formula, system, theory, remark, "reaction ZPE change, ΔZPE_rxn (product minus separated reactants) [eV]"
Si(100)-(2×1):F with one F on each dimer atom, "etch step (*Si)2GeF2 + F2(g) → (*Si)GeF3 + *SiF (F2 breaking the Ge-Si back bond; once the site has reacted with 1 F2; Ge in place of the reacting Si atom), lateral cell area of 1.18 nm²", r2SCAN+rVV10, "a ligand bridges two atoms, which the equation doesn't show; other bonds change too", 0.05